Simulation summary

α-cristobalite SiO2(101) with 4.9 F per nm², surface Si atom (bonded to 3 O and F, and to N of the adsorbate; 1.1 Å below the adsorbate-free surface's top heavy atom) beside intact adsorbed Hf(NEtMe)4, coverage 0.61 per nm² by r²SCAN+rVV10 → shortest Si–O bond 1.63 Å, max. Si-O bond distance 1.69 Å, d_Si-F 1.79 Å, silicon–nitrogen bond distance to the adsorbate 1.87 Å
amorphous InGaZnO4 with 6.9 OH per nm², Si atom (in C4H11O3Si; bonded to 3 O, and to O of the surface) of the adsorbed product of the step O-Si(OEt)3* + H2O → O-Si(OH)(OEt)2* + EtOH (earlier: Si(OEt)4 binds at O-H and loses OEt as EtOH), coverage 0.86 per nm² by r²SCAN+rVV10 (remark: one small patch, and a learned potential made the glass; the surface is metastable, as it has a lower form; the product may have lower forms) → shortest Si–O bond 1.63 Å, max. Si-O bond distance 1.64 Å, bond length between adsorbate Si and surface O 1.60 Å, vertical position with respect to the top non-H surface atom prior to adsorption 0.6 Å